Computed values

Formula & Space group & Case & Theory & Remark & Result \\
\hline
LuInV2O8 & I-4 & - & r2SCAN+D3(BJ)-ATM & - & mean electronic relative permittivity 5.096; long-wavelength refractive index (mean over directions) 2.257; birefringence (extraordinary less ordinary index) -0.125 \\
BeCd$_4$Se$_3$Te$_2$ & Imm2, orthorhombic & on the lattice of BeZn4Se3Te2 & PBEsol & doubtful & mean electronic relative permittivity 8.071; long-wavelength refractive index (mean over directions) 2.841 \\
BaLuF5 & P4/mmm & - & HLE16 & - & mean electronic relative permittivity 2.279; long-wavelength refractive index (mean over directions) 1.510; birefringence (extraordinary less ordinary index) -0.034 \\
Mg$_2$In$_2$Br$_5$Cl & I4/mmm, tetragonal & - & r2SCAN & - & mean electronic relative permittivity 4.152; long-wavelength refractive index (mean over directions) 2.038; birefringence (extraordinary less ordinary index) 0.015 \\